Computed values

## ordered In0.375Ga0.625N (space group Cm)
DFT-HSE06 results
calculated largest eigenvalue gap in the neighborhood of the Fermi level: 1.951 eV
calculated ε(lowest unoccupied) − ε(highest occupied): 1.951 eV

## Sn3Ge3Se5Te (space group P1), neutral Sn on the Ge site (Sn(Ge)) (next to 6 Se), relative to the pure elements, supercell of 36 atoms
DFT-HSE06 results
remark: doubtful: it includes the strain energy of another functional's geometry
defect formation energy: -0.46 eV